DFT results

Compound  Case  Method  Remark  Result
non-crystalline HfO2 with 6.7 surface OH groups per square nanometer  reaction O-H* + HfCp(OMe)3 → O-Hf(C5H5)(OMe)2* + MeOH (HfCp(OMe)3 = (cyclopentadienyl)trimethoxohafnium) at a full inhibitor layer of (dimethylamino)trimethylsilane (bound by SiMe3(NMe2) + H* → SiC3H9* + C2H7N; 2.5 per nm²), 1.19 nm² cell  HSE06-D3(BJ)//r²SCAN+rVV10  not checked against measurements; one patch of a glass that a learned potential made  transition-state energy referenced to the reactants at infinite separation 0.13 eV; Ea from the adsorbed state 1.12 eV; TS energy on the inhibited surface relative to that on the uninhibited surface, each at its best site 2.07 eV; energy of the adsorbed products relative to the separated reactants -0.05 eV; E(separated products) − E(separated reactants) -0.14 eV
pristine (100) surface of TiN  reaction [C6H5O3P]H* + Ru(EtCp)2 → [C6H5O3P]Ru(EtCp)* + EtCpH (Ru(EtCp)2 = bis(ethylcyclopentadienyl)ruthenium) at a full inhibitor layer of phenylphosphonic acid (bound by PhPO3H2 → PC6H6O3* + ½ H2; 4.5 per nm²), less one molecule per cell,, 1.78 nm² cell, gas at 10 Pa  transition-state theory on optB88-vdW//r²SCAN+rVV10  not checked against measurements; a higher saddle may lie on the way; no saddle was found; the products lie above the transition state; with estimated vibrations  base-10 logarithm of the reactive sticking coefficient, 250 °C -22.4
non-crystalline SiO2 with 4.1 surface OH groups per square nanometer  reaction O-H* + Ir(MeCp)(chd) → O-Ir(MeCp)(chd·H)* (Ir(MeCp)(chd) = (1,3-cyclohexadiene)(methylcyclopentadienyl)iridium), 1.45 nm² cell  HSE06-D3(BJ)//r²SCAN+rVV10  r2SCAN+rVV10 missed its lab check on barriers; one patch of a glass that a learned potential made; the saddle may be that of another motion; the slab has a lower form  Ea from the adsorbed state 1.04 eV; transition-state energy referenced to the reactants at infinite separation -0.15 eV
bare W(110) surface  reaction MoF6 → MoF5* + F* at a full inhibitor layer of (dimethylamino)trimethylsilane (bound by SiMe3(NMe2) → SiC5H14N* + ½ H2; 2.0 per nm²), 1.48 nm² cell  r²SCAN+rVV10  not checked against measurements; an unconfirmed saddle; the inhibitors move aside, over an unknown barrier  transition-state energy referenced to the reactants at infinite separation -3.72 eV; TS energy on the inhibited surface relative to that on the uninhibited surface, each at its best site -0.48 eV